crystal  symmetry  case  functional  remark  ⁹¹Zr isotropic hyperfine coupling constant [MHz]
monoclinic ZrO2  P21/c  interstitial Zr, charge +1, spin 1/2, about C1 symmetry, nucleus: Zr with 7 O at 2.05 to 2.28 Å, 5.32 Å from the atom with the most spin  PBEsol on HSE06 geometries  hardly checked against measurements for such a metal; much of the isotropic part may be the PAW potential's error; the isotropic part is numerically unsure by about 3 MHz; the orbital term is left out, and may be large; the isotropic part lacks core polarization  -7.10
ordered Hf₀.₅Zr₀.₅O₂  No. 7  (V_O + C_O) complex, polar orthorhombic phase, Hf and Zr in alternate (001) planes, charge +3, spin 1/2, on the O site with 1 Hf and 2 Zr at a mean 2.11 Å and the O site with 2 Hf and 1 Zr at a mean 2.11 Å, about C1 symmetry, nucleus: Zr with 7 O at 2.09 to 2.29 Å, 3.18 Å from the atom with the most spin  PBEsol on HSE06 geometries  the isotropic part is numerically unsure by about 3 MHz; the isotropic part lacks core polarization  -23.8